Computed values

According to DFT-PBEsol, Ag1 Au1 K4 P1 Sb1 (Cm, no. 8) has a formation energy of -0.41 eV/atom.
According to DFT (LDA), Bi3 Ge1 Sb1 Te7 (P3m1, no. 156) ((0001) in-plane biaxial strain of +2.4%, no out-of-plane cell relaxation) has a hole mass (harmonic mean over directions) of 0.202 m_e.